Calculations on a surface Hf atom (bonded to 6 O, and to Cl of the adsorbate; 1.1 Å below the adsorbate-free surface's top heavy atom) beside intact adsorbed HfCl4 on clean m-HfO2(001) (coverage = 0.95/nm2) with r2SCAN ΔSCF on r2SCAN+rVV10 geometries (remark: its lab check passed, but had no case like this; the surface is metastable, as it has a lower form; partly dissociated, with a bond stretched by over 18%; its calibration, in a metal, may not carry over; a bond of the surface opens; less sure for a transition metal in a compound) yield a binding energy E_b of the hafnium 4f7/2 level with respect to the vacuum level of the surface without adsorbates (calibrated to one measured line) of 22.27 eV.